Simulation summary

bond cleavage in CH3CH(CH3)OH* to yield CH3C(CH3)OH* and H* on Rh(111) with an acetylacetonate adlayer of 1.9 ligands nm⁻², 1.57 nm² cell, acac: acetylacetonate by harmonic transition-state theory on optB88-vdW//rev-vdW-DF2 (remark: the same calculation in rev-vdW-DF2 missed its lab check on clean surfaces' barriers; the barrier may be too high, as the path starts above the reactants' lowest state; any barrier to entering the layer is left out; may be too fast, as any rise to the separated fragments isn't counted) => log10 of the reaction probability per collision from the gas (300 °C, if the layer doesn't block it) -4.3
elementary step MoBr4* → MoBr3* + Br* on O-covered Mo(110) with 10.7 preadsorbed O atoms per nm², surface cell area 1.12 nm² by harmonic transition-state theory on RPBE//rev-vdW-DF2 (remark: the layer has a lower arrangement that the search missed; the layer rearranges into a higher form than its reference, and a lower one may exist; may be too fast, as any rise to the separated fragments isn't counted) => log10 of the reaction probability per collision from the gas (300 °C, if the layer doesn't block it) -3.8